Simulation summary

Within PBEsol+DMFT, BaSr3Cu2O4Se2 (I4mm) is found to have a maximum PM-phase persistent d-shell moment of 0.020 Bohr magnetons, a largest equal-time local magnetic moment of any d shell of 0.354 Bohr magnetons and a quasiparticle mass enhancement 1/Z of 1.002.